Computed values

According to PET-MAD-S 1.6 (machine-learned potential), ZrTaB4 [Immm] has a lowest optical phonon at the zone centre (negative if imaginary) of 155.6 cm⁻¹. At the r2SCAN level, Ge₃TiO₈ [Pmmm] (using the Ge₃SiO₈ cell parameters) shows a computed smallest direct gap of 2.057 eV. According to PBEsol, cubic inverse perovskite Ca₃GeO (remark: without LO-TO splitting) has a highest zone-center phonon of 343 cm-1. According to PBEsol, GaAlB₂Sb₄ [Pmm2] ((001) in-plane biaxial strain of +2%) has an energy relative to the unstrained cell of 6.334 meV/atom and a mean in-plane stress, positive in tension of 2.236 GPa. According to r2SCAN, SrMgZnAl [F4̄3m] (external pressure of 1.5 GPa) has a lattice constant a of 7.132 Å, a density of 3.740 g/cm³, a mean distance to the nearest neighbour of 3.088 Å and a mean distance from the Sr site to its 8 nearest neighbours of 3.088 Å. According to PBEsol, Zr₂TaNbO₈F₂ [P2] (remark: doubtful) has a hole mass (harmonic mean over directions) of 2.092 m_e. At the r2SCAN level, Sc₃Ni₂Zn [P4/mmm] ((100) plane strained biaxially by +2.4%, remaining dimensions unchanged) shows a density of states within about 0.2 eV of the Fermi level of 0.647 states/eV per atom, an energy relative to the unstrained cell of 13.19 meV/atom and a mean in-plane stress, positive in tension of 5.009 GPa. At the MACE-MPA-0 (machine-learned potential) level, YGe2TaO8 [I-4m2] shows a shear modulus (Hill average) of 75.62 GPa, a Young's modulus (Hill average) of 199.8 GPa, an elastic constant C11 of 309.4 GPa, an elastic constant C12 of 74.47 GPa, an elastic constant C13 of 131.6 GPa and an elastic constant C33 of 418.3 GPa.